| formula | space group | system | method | remark | A_iso(⁶⁹Ga) [MHz] | ⁶⁹Ga anisotropic hyperfine parameter b (A∥ = a + 2b) [MHz] |
|---|---|---|---|---|---|---|
| wurtzite GaN | P6₃mc | silver-for-gallium substitution (Ag_Ga), charge +1, spin 3/2, about C3v symmetry, nucleus: Ga with 4 N at 1.93 to 1.95 Å, 3.24 Å from the atom with the most spin, mean of 6 alike | DD-PBE0 on HSE06 geometries | the isotropic part lacks core polarization | -23.2 | 0.69 |